{"formula": "bare Ru(0001)", "case": "reaction benzotriazole → C6H4N3* + H* (by N-H scission), 1.01 nm² cell, gas at 10 Pa", "xc": "transition-state theory on rev-vdW-DF2//r2SCAN+rVV10", "remark": "this method missed its lab check on sticking probabilities; with estimated vibrations", "log10 of the surface reaction rate constant relative to the adsorbed state, k in s⁻¹, T = 250 °C": 7.4}
{"formula": "NH2/NH-terminated amorphous Si3N4 (4.3 NH2/nm², 4.3 NH/nm²)", "case": "reaction N-H* + Hf(NMe2)4 → N-Hf(NMe2)3* + HNMe2 (Hf(NMe2)4 = tetrakis(dimethylamido)hafnium) at a full inhibitor layer of butanoic acid (bound by nPrCOOH + NH2* → C4H7O2* + NH3; 4.3 per nm²), 1.16 nm² cell, gas at 10 Pa", "xc": "transition-state theory on ωB97M-V//r2SCAN+rVV10", "remark": "not checked against measurements; from a constrained structure, not a true saddle; its edge-sharing tetrahedra may be unusually reactive; one patch of a glass that a learned potential made; the slab has a lower form; with estimated vibrations", "log10 of the surface reaction rate constant relative to the adsorbed state, k in s⁻¹, T = 250 °C": -36.1}
{"formula": "amorphous SiO2 with 4.1 OH per 100 Å² of surface", "case": "reaction [C2H3O2]* + Ru(C6H6)(chd) → [C2H3O2]Ru(C6H6)* + chd (Ru(C6H6)(chd) = (benzene)(1,3-cyclohexadiene)ruthenium) at a full inhibitor layer of acetic acid (bound by AcOH + OH* → C2H3O2* + H2O; 3.4 per nm²), less one molecule per cell,, 1.45 nm² cell, gas at 10 Pa", "xc": "transition-state theory on HSE06-D3(BJ)//r2SCAN+rVV10", "remark": "not checked against measurements; from a constrained structure, not a true saddle; one patch of a glass that a learned potential made; the constraint may raise the top; the slab has a lower form; the true top may be higher; with estimated vibrations", "log10 of the surface reaction rate constant relative to the adsorbed state, k in s⁻¹, T = 250 °C": -19.2}
{"formula": "amorphous TiO2 with 4.1 OH per 100 Å² of surface", "case": "reaction HfCpCl3 → Hf(C5H5)Cl2* + Cl* (HfCpCl3 = trichloro(cyclopentadienyl)hafnium), 1.46 nm² cell, gas at 10 Pa", "xc": "transition-state theory on optB88-vdW//r2SCAN+rVV10", "remark": "r2SCAN+rVV10 missed its lab check on sticking probabilities; one patch of a glass that a learned potential made; the saddle may be that of another motion", "log10 of the surface reaction rate constant relative to the adsorbed state, k in s⁻¹, T = 250 °C": 9.3}
{"formula": "clean W(110)", "case": "reaction [CH3S]* + Hf(NMe2)4 → NMe2* + [CH3S]Hf(NMe2)3 (Hf(NMe2)4 = tetrakis(dimethylamido)hafnium) at a full inhibitor layer of methanethiol (bound by MeSH → CH3S* + ½ H2; 8.1 per nm²), less one molecule per cell,, 1.48 nm² cell, gas at 10 Pa", "xc": "transition-state theory on optB88-vdW//r2SCAN+rVV10", "remark": "not checked against measurements; an inhibitor lifts off the surface, over an unknown barrier; from a constrained structure, not a true saddle; the reference layer relaxed to a lower form; with estimated vibrations", "log10 of the surface reaction rate constant relative to the adsorbed state, k in s⁻¹, T = 250 °C": -23.2}
{"formula": "amorphous Al2O3 with 7.2 OH per nm²", "case": "reaction SiMe2Cl2 → SiMe2Cl* + Cl* (SiMe2Cl2 = dichlorodimethylsilane), 1.11 nm² cell, gas at 10 Pa", "xc": "transition-state theory on optB88-vdW//r2SCAN+rVV10", "remark": "r2SCAN+rVV10 missed its lab check on sticking probabilities; a lower path may exist; one patch of a glass that a learned potential made; the slab has a lower form; with estimated vibrations", "log10 of the surface reaction rate constant relative to the adsorbed state, k in s⁻¹, T = 250 °C": 1.2}
{"formula": "hydroxylated monoclinic ZrO2(-111), with 4.5 bridging OH per nm²", "case": "reaction Ru(tmm)(CO)3 → Ru(tmm)(CO)2* + CO (Ru(tmm)(CO)3 = tricarbonyl(trimethylenemethane)ruthenium) at a full inhibitor layer of butanethiol (bound by BuSH + OH* → C4H9S* + H2O; 3.0 per nm²), less one molecule per cell,, 1.33 nm² cell, gas at 10 Pa", "xc": "transition-state theory on HSE06-D3(BJ)//r2SCAN+rVV10", "remark": "not checked against measurements; from a constrained structure, not a true saddle; the constraint may raise the top; with estimated vibrations", "log10 of the surface reaction rate constant relative to the adsorbed state, k in s⁻¹, T = 250 °C": -5.4}
{"formula": "amorphous InGaZnO4 with 6.9 OH per 100 Å² of surface", "case": "reaction O-H* + HfCl4 → O-HfCl3* + HCl at a full inhibitor layer of (dimethylamino)trimethylsilane (bound by SiMe3(NMe2) + H* → SiC3H9* + C2H7N; 3.4 per nm²), less one molecule per cell,, 1.16 nm² cell, gas at 10 Pa", "xc": "transition-state theory on rev-vdW-DF2//r2SCAN+rVV10", "remark": "not checked against measurements; from a constrained structure, not a true saddle; one patch of a glass that a learned potential made; the rate leaves out the wait in a deeper state, so may be far too fast; the slab has a lower form; the top may be a constrained point on the way into the layer; with estimated vibrations", "log10 of the surface reaction rate constant relative to the adsorbed state, k in s⁻¹, T = 250 °C": 7.9}
{"formula": "clean Cu(111)", "case": "reaction Ru(EtCp)2 → Ru(EtCp)* + EtCp* (Ru(EtCp)2 = bis(ethylcyclopentadienyl)ruthenium) at a full inhibitor layer of 1-hexyne (bound by BuCCH → C6H9* + ½ H2; 6.1 per nm²), 1.48 nm² cell, gas at 10 Pa", "xc": "transition-state theory on rev-vdW-DF2//r2SCAN+rVV10", "remark": "not checked against measurements; a structure isn't fully relaxed; a surface atom is drawn up, over an unknown barrier; from a constrained structure, not a true saddle; its electronic state is in doubt; with estimated vibrations", "log10 of the surface reaction rate constant relative to the adsorbed state, k in s⁻¹, T = 250 °C": -41.2}
{"formula": "amorphous HfO2 with 6.7 OH per 100 Å² of surface", "case": "reaction [C5H13O2Si]* + Ru(tmm)(CO)3 → [C5H13O2Si]Ru(tmm)(CO)2* + CO (Ru(tmm)(CO)3 = tricarbonyl(trimethylenemethane)ruthenium) at a full inhibitor layer of trimethoxy(propyl)silane (bound by Si(nPr)(OMe)3 + H* → SiC5H13O2* + CH4O; 2.5 per nm²), less one molecule per cell,, 1.19 nm² cell, gas at 10 Pa", "xc": "transition-state theory on rev-vdW-DF2//r2SCAN+rVV10", "remark": "not checked against measurements; an unconfirmed saddle; one patch of a glass that a learned potential made; with estimated vibrations", "log10 of the surface reaction rate constant relative to the adsorbed state, k in s⁻¹, T = 250 °C": -5.7}
{"formula": "clean Mo(110)", "case": "reaction MoO2Cl2 → MoO2Cl* + Cl* at a full inhibitor layer of methanethiol (bound by MeSH → CH3S* + ½ H2; 7.8 per nm²), 1.54 nm² cell, gas at 10 Pa", "xc": "transition-state theory on optB88-vdW//r2SCAN+rVV10", "remark": "not checked against measurements; an inhibitor lifts off the surface, over an unknown barrier; an unconfirmed saddle; includes a rearrangement of the surface; the adsorbed precursor is ionized, so this holds only at about one per cell; the inhibitors move aside, over an unknown barrier; with estimated vibrations", "log10 of the surface reaction rate constant relative to the adsorbed state, k in s⁻¹, T = 400 °C": 5.3}
{"formula": "amorphous WO3 with an OH density of 4.1 nm⁻², as a model of native W oxide", "case": "reaction O-H* + MoOCl4 → O-MoCl4(OH)*, 1.46 nm² cell, gas at 10 Pa", "xc": "transition-state theory on rev-vdW-DF2//r2SCAN+rVV10", "remark": "this method missed its lab check on sticking probabilities; one patch of a glass that a learned potential made; other bonds change too; the saddle may be that of another motion; with estimated vibrations", "log10 of the surface reaction rate constant relative to the adsorbed state, k in s⁻¹, T = 250 °C": 4.0}
{"formula": "Si(100)-(2×1):Cl with one Cl per dimer atom", "case": "reaction SiH3Cl → SiH3* + Cl* (opening one of the surface's Si-Si bonds), 1.18 nm² cell, gas at 10 Pa", "xc": "transition-state theory on ωB97M-V//r2SCAN+rVV10", "remark": "r2SCAN+rVV10 missed its lab check on sticking probabilities; with estimated vibrations", "log10 of the surface reaction rate constant relative to the adsorbed state, k in s⁻¹, T = 250 °C": -17.6}